{"formula": "amorphous SiO2 film surface with an areal OH density of 4.1/nm²", "case": "1-hexyne adsorbed, 1.45 nm² cell", "xc": "HSE06-D3(BJ)//r2SCAN+rVV10", "remark": "not checked against measurements; one patch of a glass that a learned potential made; the slab has a lower form", "molecular adsorption energy (negative if bound) [eV]": -1.02}
{"formula": "(-111)-oriented monoclinic ZrO2 after surface hydroxylation (4.5 × 10¹⁴ OH/cm² in bridging sites)", "case": "C atom (in C9H17N2Zr; bonded to H, 2 C and Zr; one of 5 alike) of the adsorbed product of the step O-H* + ZrCp(NMe2)3 → O-Zr(C5H5)(NMe2)2* + HNMe2, coverage 0.75 per nm²", "xc": "PBEsol ΔSCF on r2SCAN+rVV10 geometries", "remark": "not checked against measurements; the product may have lower forms", "core-level C 1s binding-energy shift (relative to C bonded to H, 2 C and Zr in gaseous ZrCp(NMe2)3) [eV]": -0.62}